Crystal & Symmetry & Case & Functional & Remark & Result & experiment \\
\hline
tetragonal indium monotelluride & I4/mcm, #140 & silicon substituting for indium (4-fold site), x_Si = 25% & r²SCAN & - & calculated HOMO-LUMO gap 0.000 eV & - \\
Ca6MoO8 & Fm-3m, #225 & neutral interstitial molybdenum, 30-atom host supercell & GAM & - & density of states N(E) averaged over approximately E_F ± 0.4 eV 0.074 states/eV per atom; spin polarization near E_F 18.97 %; total magnetization of the cell 3.983 Bohr magnetons; largest atomic spin magnetic moment 2.410 Bohr magnetons & - \\
CoAsO4 & C2/m, #12 & free-standing 2D crystal, 2L & r2SCAN+D3(BJ) & - & IP 7.7 eV & - \\
TiPd2Sn & I4/mmm, #139 & (100) facet, 8.5 Å thick film & r²SCAN & - & surface energy per unit area 1.6 J m⁻² & - \\
PtSeS & P2/m & - & r²SCAN & doubtful: it includes the strain energy of another functional's geometry & alloy formation enthalpy from the R-3m parent compounds PtS2 and PtSe2 2.867 meV atom⁻¹ & - \\
BaYTe2H & P4/mmm, #123 & - & DD-PBE0 & - & calculated band gap E_g 1.5 eV & - \\
Sn4Ge3C & Cm, #8 & - & r²SCAN & - & cell volume per atom 25 A^3/atom & - \\
TaNb2AlB8 & P6/mmm, #191 & - & GGA-PBEsol & - & density of states N(E) averaged over approximately E_F ± 0.4 eV 0.244 states/eV per atom & - \\
delta′-dititanium nitride & I41/amd, #141 & (101) facet, 3.7 Å thick film & GGA-PBEsol & - & work function Φ 2.9 eV & - \\
HfTiSnS6 & Cm, #8 & - & HSE06+D3(BJ) & doubtful: it includes the strain energy of another functional's geometry & heat of formation -1.3 eV/atom & - \\
Ag2HgSnOTe3 & Cm, #8 & - & r²SCAN & - & cell volume per atom 28 A^3/atom & - \\
LaBiO3 & R-3, #148 & - & GGA-PBEsol & - & calculated E_g^dir 2.675 eV & - \\
trirutile WV2O6 & - & gallium substituting for vanadium, 1 out of 8 & r²SCAN & - & density of states N(E) averaged over approximately E_F ± 0.4 eV 0.294 states/eV per atom; spin polarization near E_F 98.11 %; total magnetization of the cell 14 Bohr magnetons; largest atomic spin magnetic moment 1.573 Bohr magnetons & - \\
ZnV2O4 & I41/amd, #141 & - & HSE12 & not the ground state; doubtful: this method may have relaxed the cell to another structure than the given one & density of states N(E) averaged over approximately E_F ± 0.4 eV 0.000 states/eV per atom & - \\
Zr4PtCu & - & (100) thin film, thickness of about 10 Å, with substitution of the outermost Zr by Hf & HSE & - & calculated band gap E_g 0.0 eV & - \\
CaFeCoC2 & I-4m2, #119 & (100) facet, 8.5 Å thick film & r²SCAN & - & density of states N(E) averaged over approximately E_F ± 0.2 eV 0.420 states/eV per atom & - \\
antifluorite lithia & - & selenium substituting for lithium, 1 out of 16 & HSE & - & avg. dopant–NN distance (4 neighbors) 2.236 Å; relative variation of the volume per atom 14.84 % & - \\
Sr2PtZn7 & P-4m2, #115 & neutral xenon interstitial, relative to the pure elements, supercell of 30 atoms & HSE & doubtful: it includes the strain energy of another functional's geometry & defect formation enthalpy ΔH_f 7.1 eV & - \\
Pd2Ni3GeSi3 & Amm2, #38 & - & PET-OMat-S (machine-learned potential) & - & isotropic shear modulus μ (Hill approximation) 37.81 GPa; VRH Young's modulus 104.8 GPa; ν_VRH 0.387; longitudinal wave velocity of the polycrystalline aggregate 5.178 km s⁻¹; v_t (polycrystal) 2.227 km s⁻¹; elastic-constant Debye temperature T_D 316.9 K & - \\
orthorhombic BTO & - & neutral barium-site vacancy, 30-atom host supercell & GGA-PBEsol & doubtful: the moment doesn't fit the electron count, so bands are partly filled on this k-mesh & total magnetization of the cell 1.33 Bohr magnetons; largest atomic spin magnetic moment 0.120 Bohr magnetons & - \\
Ru3Ir2NiAl2 & - & (110) film, about 8 Å thick (on the ordered crystal's own axes), with Ti for the outermost Al & r²SCAN & - & density of states N(E) averaged over approximately E_F ± 0.2 eV 0.820 states/eV per atom & - \\
Rb2HOCl & P21/m, #11 & - & SevenNet-l3i5 (machine-learned potential) & - & cell volume per atom 26 A^3/atom & - \\
L21 TaCo2Ga & - & (110) facet, 6.2 Å thick film & WC & doubtful: it includes the strain energy of another functional's geometry & surface energy per unit area 2.5 J m⁻² & - \\
Pb3CdSn2Te6 & Pm, #6 & neutral tin-site vacancy (site 1 of 2), 24-atom host supercell & GGA-PBEsol & - & mean radial displacement of the defect's first coordination shell (positive outward) 0.117 Å; maximum host-atom displacement 0.260 Å & - \\
Ta2W2S3Se5 & P3m1 & - & r2SCAN+SOC & - & density of states N(E) averaged over approximately E_F ± 0.4 eV 0.315 states/eV per atom & - \\
InGa3Se4 & P63mc, #186 & - & HSE06+D3(BJ) & - & calculated width of the largest electronic gap close to E_F 1.557 eV; calculated HOMO-LUMO gap 1.557 eV & - \\
InGa3Se3S & - & Fe substituting for Ga (next to 1 In, 1 S and 2 Se) in a sheet, 1 in 12 & HISS & - & calculated HOMO-LUMO gap 1.626 eV; total magnetization of the cell 3 Bohr magnetons; largest atomic spin magnetic moment 3.437 Bohr magnetons & - \\
aluminum oxide & P21/c, #14 & (010) facet, 18.0 Å thick film & WC & doubtful: it includes the strain energy of another functional's geometry & surface energy per unit area 1.6 J m⁻² & Al2O3 (phase not stated): mean surface energy = 0.905 J/m² (face) \\
PtPdTe2Se2 & Pc, #7 & neutral palladium on the tellurium site (next to 1 Pd, 2 Pt and 1 Se), relative to the pure elements, supercell of 24 atoms & r²SCAN & doubtful & defect formation enthalpy ΔH_f 0.5 eV & - \\
stannite Ag2ZnSnTe4 & - & copper substituting for zinc, 1 out of 4 & GGA-PBEsol & - & calculated HOMO-LUMO gap 0.000 eV & - \\
Ta2Mo & I4/mmm, #139 & - & HSE & - & density of states N(E) averaged over approximately E_F ± 0.2 eV 0.796 states/eV per atom; average Fermi velocity 5.501 10⁵ m/s & - \\
ZrInAl2 & I-4m2 & (100) surface, 6.0 Å film & r²SCAN & - & average distance from each atom to its closest neighbor 2.824 Å; slab thickness d between the centres of the outermost atoms 4.400 Å; separation of the closest pair of atoms 2.781 Å & - \\